Computed values

| formula | case | functional | remark | log10 of the rate of crossing the barrier in s⁻¹ (from the gas at 1 Torr, per free site, 25 °C) | log10 of the rate of crossing the barrier in s⁻¹ (from the gas at 1 Torr, per free site, 250 °C) | log10 of the rate of crossing the barrier in s⁻¹ (from the gas at 1 Torr, per free site, 600 °C) | log10 of the rate constant of crossing the barrier in s⁻¹ (from the adsorbed state, 25 °C) | log10 of the rate constant of crossing the barrier in s⁻¹ (from the adsorbed state, 250 °C) |
|---|---|---|---|---|---|---|---|---|
| Si(111), with one F on each top Si atom | etch step (*Si)3Si• + CHF3(g) → (*Si)3SiF + CHF2(g) (the dangling bond taking F from CHF3), 1.15 nm² cell | transition-state theory on rev-vdW-DF2//r²SCAN+rVV10 | r2SCAN+rVV10 missed its lab check on barriers; semilocal DFT tends to lower or remove radicals' barriers | -6.4 | -2.4 | 0.0 | 1.5 | 6.4 |